Mn5Ti3O16 in Cm
functional: r²SCAN+U shifted to the HSE06 gap
static refractive index n(0): 2.44
high-frequency dielectric constant: 5.96
real refractive index (589 nm): 2.58
long-wavelength birefringence: 0.117
birefringence at 589 nm: 0.124
V_d: 13

Sc5As4P in I4/m
functional: r²SCAN
elastic tensor component C11: 196 GPa
elastic tensor component C12: 49.4 GPa
elastic tensor component C13: 36.5 GPa
elastic tensor component C33: 208 GPa
elastic tensor component C44: 50.0 GPa
elastic tensor component C66: 63.0 GPa

NbMo2B4 in Immm
functional: r²SCAN
bulk modulus B: 315 GPa

CaBi3O6 in R-3
functional: r²SCAN
Im ε_inter at ħω = 3 eV: 1.1
Im ε_inter at ħω = 5 eV: 5.6

NaOH·4H2O in P212121
functional: r²SCAN+rVV10
O–H nearest-neighbor distance: 0.97 Å
Na–O nearest-neighbor distance: 2.30 Å

MoNi6Cu in P4/mmm
functional: r²SCAN
L* (CIELAB colour): 87
a*: -1
CIE b*: 1
chroma C*: 1

InGeS3 in P-31m
functional: GW (G0W0 from r²SCAN)
calculated bandgap: 2.17 eV

La2U2Se9 in Pmma
functional: r²SCAN+rVV10
Bader partial charge averaged over La sites: 1.85 e
Bader partial charge averaged over U sites: 1.97 e
Bader partial charge averaged over Se sites: -0.85 e

GaSnO(BO3) in Pnma
functional: HSE06
calculated bandgap: 3.96 eV

β-SrGe(PO4)2
functional: r²SCAN
energy separation between the two highest valence bands: 0.14 eV

CrRu4Al3 in P4/mmm
functional: r²SCAN+SOC
magnetocrystalline anisotropy constant: 1.12 MJ/m³
MAE: 0.74 meV per magnetic atom

CuScOTe in P4/nmm
functional: r²SCAN
energy separation between the two highest valence bands: 0.22 eV

CaIrBi2 in P4/nmm
functional: r²SCAN+rVV10
ΔH_f: -0.40 eV per atom

Nb14IrGa in Cmmm
functional: r²SCAN
Im ε_inter at ħω = 3 eV: 18
Im ε_inter at ħω = 5 eV: 16

LaRh2Si2 in P4/nmm
functional: r²SCAN
elastic tensor component C11: 221 GPa
elastic tensor component C12: 119 GPa
elastic tensor component C13: 117 GPa
elastic tensor component C33: 210 GPa
elastic tensor component C44: 69.0 GPa
elastic tensor component C66: 50.3 GPa

NiPd6Cu2 in Fmmm
functional: r²SCAN
Ni 3d electron count per atom (filled states): 8.6
occupied Ni 3d band centre relative to E_F: -2.16 eV
Pd 4d electron count per atom (filled states): 9.4
occupied Pd 4d band centre relative to E_F: -2.61 eV
Cu 3d electron count per atom (filled states): 9.8
occupied Cu 3d band centre relative to E_F: -2.16 eV

YTa2N4 in Cmcm
functional: r²SCAN
electronic density of states at the Fermi level N(E_F): 0.16 per eV per atom

CuNiTeO6 in P42nm
functional: r²SCAN+U
magnetisation μ_0M: 0.13 T
P(E_F): -100 %

YBiNi2O6 in R3
functional: r²SCAN+U
Bader partial charge averaged over Y sites: 2.27 e
Bader partial charge averaged over Bi sites: 2.54 e
Bader partial charge averaged over Ni sites: 1.31 e
Bader partial charge averaged over O sites: -1.24 e

Y3PdAl3Sn2 in P-62m
functional: r²SCAN
ρλ product along the least favorable axis: 33.5 ×10⁻¹⁶ Ω m²

Au3In2Si in Cmcm
functional: r²SCAN
Au 5d electron count per atom (filled states): 9.6
occupied Au 5d band centre relative to E_F: -5.37 eV
In 5s electron count per atom (filled states): 1.4
occupied In 5s band centre relative to E_F: -5.47 eV
In 5p electron count per atom (filled states): 2.0
occupied In 5p band centre relative to E_F: -3.80 eV

Ca3MgAg2 in P4/mmm
functional: r²SCAN
hyperbolic bandwidth: 0.00 eV
average interband ε₂ between 800 and 2500 nm: 8.9

CrPt4Cu3 in I4/mmm
functional: r²SCAN
Cr-site μ_spin magnitude (incl. SOC): 2.90 Bohr magnetons
net μ_spin (SOC): 3.14 μB per formula unit

Hg2As3Br in C2/c
functional: r²SCAN+rVV10
Hg 5d electron count per atom (filled states): 9.9
mean energy of the filled mercury 5d states measured from the valence band edge: -6.53 eV
As 4s electron count per atom (filled states): 1.8
mean energy of the filled arsenic 4s states measured from the valence band edge: -10.56 eV
As 4p electron count per atom (filled states): 3.5
Br 4p electron count per atom (filled states): 5.7